[PET-OMAD-S (machine-learned potential)] CuAlSeS in Pm: highest zone-center phonon frequency of the computed cell = 473.9 cm-1, energy relative to the composition-weighted average of CuAlSe2 and CuAlS2 in their P42/m forms = 0.023 meV per atom
[DFT-HSE06] CsTlCu2Br4 in I222 (remark: doubtful: it relaxed to a cell whose proportions differ from the given one's by over 8%): highest zone-center phonon frequency of the computed cell = 309.8 cm-1